Crystal, Space group, System, Method, Remark, Energy relative to the P3m1 order with 22% unlike pairs [meV/atom]
ordered MoS0.5Te1.5, #164, "P3m1-type order, 14% pairs of dissimilar atoms", PET-MAD-S 1.6 (machine-learned potential), doubtful: it includes the strain energy of another functional's geometry, -1.259